Simulation summary

Sn₃In₄O₁₂ in P1, Sb-for-Sn substitution (SbSn), 1a site at x = 0.4, y = 0.69, z = 0.86, growth conditions giving the lowest defect formation energy by r2SCAN with HSE06 band edges (remark: further charges may be stable; Its formation energy is below zero at every Fermi level, so either the crystal takes up this defect in bulk, or a competing phase that would limit it isn't listed) => formation energy with Fermi level in mid gap -2.09 eV
neodymium orthoborate in Pnma, (001) face, O-terminated, with Nd beneath by r2SCAN (remark: 4f levels left out) => filled surface states above valence top 0.21 eV, empty surface states below conduction bottom 0.76 eV, tensile surface stress averaged over directions 0.7 N/m
barium calcium tungstate in I4/m, (001) face, CaWO₄-terminated, with O beneath, from the bulk band edges by HSE06 => ionization potential 6.39 eV
Mg₇La₄Ge₆ in C2/m, (010) face, Mg7La4Ge6-terminated, with Mg7La4Ge6 beneath by r2SCAN => work function 3.55 eV
tin monoxide, migration of the Na interstitial, tetragonal, q=+1 by CCSD(T) embedded in RPA+ (remark: this method missed its lab check) => migration barrier (within the (0 0 1) plane) 0.54 eV
GaCaGe in P6₃/mmc, (0001) face, terminated by half a plane of Ca, with Ge beneath by r2SCAN => tensile surface stress averaged over directions -0.5 N/m
Cu₃POSe₃ in Cm, (001) face, terminated by half a plane of Cu, with 2 Se beneath and, on the other side, terminated by half a plane of Cu, with Se beneath by r2SCAN => mean surface energy 0.22 J/m², mean tensile surface stress averaged over directions -0.1 N/m
wurtzite gallium phosphide, O-for-P substitution (OP), Δμ at the growth limit of lowest defect ΔH_f by r2SCAN with HSE06 band edges => formation energy with Fermi level at valence band top (charge +1) 1.17 eV, formation energy with Fermi level at valence band top (charge 0) 2.33 eV, formation energy with Fermi level at valence band top (charge -1) 3.61 eV, formation energy with Fermi level at valence band top (charge -2) 6.13 eV, formation energy with Fermi level at valence band top (charge -3) 8.44 eV